trigonal SiO2 (space group #152), brittle cleavage parallel to the (01-12) crystallographic plane, α-quartz, O/Si termination pair, cut between layers 0.23 Å apart | DFT-r2SCAN (remark: the indices depend on the axes' setting, which may be turned 180° about c from the usual one) | energy per unit area to pull the two half-crystals rigidly apart by 1.4 Å 5.797 J m-2 | energy per unit area to pull the two half-crystals rigidly apart by 1.9 Å 6.799 J m-2 | energy per unit area to pull the two half-crystals rigidly apart by 2.6 Å 6.832 J m-2 | energy per unit area to pull the two half-crystals rigidly apart by 3.6 Å 6.912 J m-2